Computed values

Crystal & System & Method & Remark & Result \\
\hline
isolated Ti adatom at the A-type step (square microfacet) of Ru(0001) & - & transition-state theory on PBEsol & the same calculation in r2SCAN+rVV10 missed its lab check on barriers; the prefactor is assumed, and may be tenfold off & exchange rate per path for step descent at 25 °C 360000 s⁻¹; exchange rate per path for step descent at 100 °C 9.4e+06 s⁻¹; exchange rate per path for step descent at 250 °C 3.9e+08 s⁻¹; exchange rate per path for step descent at 400 °C 3.1e+09 s⁻¹ \\
otherwise hydrogen-terminated Si(110) surface & band of the Si-H stretch of SiH bonded to three Si (2 modes per cell) at the reacting site before the step Si2H5* → SiH* + SiH4(g) (at two bonded surface atoms (Si-Si2H5 and Si-H)), cell covering 1.3 square nanometres & PBEsol & - & intensity-weighted ⟨ν̃_harm⟩ 2087 1/cm \\